First-principles data

Q: What does GGA-PBEsol give for NaCaP (sodium calcium phosphide) in Pnma?
A: The Fröhlich coupling α of the holes is 1.20, the binding of the holes' large polaron is 41.3 meV, the electronic permittivity behind the polarons is 8.13, the static permittivity behind the polarons is 18.2 and the mean energy of the longitudinal polar phonons is 34 meV.